RuSi<sub>15</sub>B<sub>8</sub>P<sub>8</sub> (C2) | DFT-r2SCAN | formation energy from the elements: -0.17 eV per atom
InB3O6 (C2) | DFT-r2SCAN | formation energy from the elements: -2.37 eV per atom
MgLi<sub>2</sub>SiSe<sub>4</sub> (Pmn2<sub>1</sub>) | DFT-r2SCAN | formation energy from the elements: -1.14 eV per atom
cotunnite-type barium bromide chloride | r2SCAN+rVV10 | formation energy from the elements: -2.75 eV per atom
Cs<sub>2</sub>GeO<sub>2</sub> (P-1) | r2SCAN+rVV10 | formation energy from the elements: -1.60 eV per atom
orthorhombic-I zirconia (Pbca) | r2SCAN0 | formation energy from the elements: -3.82 eV per atom [experiment: ZrO2 (monoclinic, P21/c): formation enthalpy = -1094.3 kJ/mol (298 K)]
AlAg<sub>3</sub>Mg (P2<sub>1</sub>/c) | DFT-r2SCAN | formation energy from the elements: -0.11 eV per atom
hafnium tritelluride (P2<sub>1</sub>/m) | optB86b-vdW | formation energy from the elements: -0.63 eV per atom